First-principles data

compound & space group & case & functional & remark & result \\
\hline
monoclinic HfO2 & P21/c & Ru on Hf's site, charge -3, spin 1/2, about C1 symmetry, nucleus: O with 3 Hf at 2.04 to 2.15 Å, 3.13 Å from the atom with the most spin & DD-PBE0 on HSE06 geometries & this charge is never the stable one & Fermi contact hyperfine coupling a$_{iso}$ of ¹⁷O -9.84 MHz; b(¹⁷O) in A∥ = a + 2b -2.25 MHz; eQV_zz/h at the ¹⁷O nucleus 0.95 MHz; Voronoi atomic spin population ρ 0.021 electrons \\
α-Al2O3 & R-3c & interstitial O next to interstitial O, charge +2, spin 1, about C1 symmetry, nucleus: O with 1 O at 1.31 Å and 1 Al at 1.79 Å, part of the defect, 3.4 Å from the atom with the most spin & PBEsol on HSE06 geometries & - & Fermi contact hyperfine coupling a$_{iso}$ of ¹⁷O -10.2 MHz; b(¹⁷O) in A∥ = a + 2b -39.8 MHz; eQV_zz/h at the ¹⁷O nucleus 12.6 MHz; Voronoi atomic spin population ρ 0.449 electrons \\
α-quartz SiO2 & P3221 & C on O's site next to C on O's site, charge +1, spin 1/2, about C1 symmetry, nucleus: O with 2 Si at 1.57 to 1.64 Å, 2.98 Å from the atom with the most spin & DD-PBE0 on HSE06 geometries & this charge is never the stable one & Fermi contact hyperfine coupling a$_{iso}$ of ¹⁷O -4.35 MHz; b(¹⁷O) in A∥ = a + 2b -5.87 MHz; eQV_zz/h at the ¹⁷O nucleus -5.29 MHz; Voronoi atomic spin population ρ 0.030 electrons \\
bixbyite diindium trioxide & - & $\mathrm{Si_{In}}$-$\mathrm{O_{i}}$ pair, charge 0, spin 1/2, on the In site with 6 O at a mean 2.19 Å, about C1 symmetry, nucleus: O with 3 In at 2.07 to 2.25 Å and 1 O at 2.09 Å, part of the defect and with the most spin & HSE06 & this charge is never the stable one & Fermi contact hyperfine coupling a$_{iso}$ of ¹⁷O -59.7 MHz; b(¹⁷O) in A∥ = a + 2b -110 MHz; eQV_zz/h at the ¹⁷O nucleus -8.49 MHz; η$_{Q}$ 0.31; Voronoi atomic spin population ρ 0.687 electrons; N$_{s}$↑ − N$_{s}$↓ in the atom's PAW sphere 0.012 electrons \\
indium gallium zinc oxide (InGaZnO$_{4}$) & P2/m & $\mathrm{Al_{Ga}}$-$\mathrm{V_{Ga}}$ pair, Ga and Zn ordered in rows, charge -2, spin 1/2, about Cs symmetry, nucleus: O with 1 Al at 1.81 Å and 2 Zn at 1.90 Å, 2.57 Å from the atom with the most spin & PBEsol on HSE06 geometries & - & Fermi contact hyperfine coupling a$_{iso}$ of ¹⁷O -20.9 MHz; b(¹⁷O) in A∥ = a + 2b -33.6 MHz; eQV_zz/h at the ¹⁷O nucleus 2.99 MHz; Voronoi atomic spin population ρ 0.219 electrons \\